RaSr4Cl10 in R-3m; r2SCAN+rVV10; me* (DOS): 0.43 m_e; effective DOS Nc (T = 300 K): 7.2e+18 cm⁻³; E_CB2 − E_CB1: 0.40 eV; mh: 2.6 m_e; mdh*: 4.9 m_e; hole effective density of states (Nv) at room temperature: 2.7e+20 cm⁻³
Sc3Ru4In in R-3m; DFT-r2SCAN; reflectance at 450 nm: 43 %; reflectance at 550 nm: 40 %; reflectance at 633 nm: 35 %; reflectance at 650 nm: 38 %
BaCoIn6 in P4/mmm, tetragonal; DFT-r2SCAN; absolute value of the nuclear quadrupole coupling constant of cobalt: 65.3 MHz; frequency of the uppermost Co NQR line: 14.0 MHz
Ru2HfIn in Fm-3m; DFT-r2SCAN; reflectance at 450 nm: 41 %; reflectance at 550 nm: 52 %; reflectance at 633 nm: 53 %; reflectance at 650 nm: 53 %
Eu3Ir2H12 in P-3m1; DFT-r2SCAN; onset of opposite-spin states below the top of the valence band: 3.34 eV; energy of the other spin channel's band edge above the conduction band minimum: 0.26 eV
HfTiNiIr in F-43m; DFT-r2SCAN; D(EF) with spin-orbit interaction: 0.91 per eV per atom; E_coh (SOC): 6.08 eV per atom
Ba6As2PN in P21/c, monoclinic; r2SCAN+rVV10; mean Bader atomic volume of barium: 31.3 Å3; mean Bader atomic volume of arsenic: 49.7 Å3; mean Bader atomic volume of phosphorus: 40.6 Å3; mean Bader atomic volume of nitrogen: 21.5 Å3
RaPtTeO6 in P312; DFT-r2SCAN; mean Bader effective charge QB of Ra: 1.75 e; mean Bader effective charge QB of Pt: 1.63 e; mean Bader effective charge QB of Te: 3.32 e; mean Bader effective charge QB of O: -1.12 e